Simulation summary

1. La on Ru's site in amorphous Ru50Zr50, mean over sites: PBEsol on r²SCAN geometries (remark: not checked against measurements; a learned potential made the glass; some hops end in hardly any well; only 1 site gave a value; sites were chosen for an easy hop of the host's atom) barrier to hop into a neighbouring Ru vacancy 0.34 eV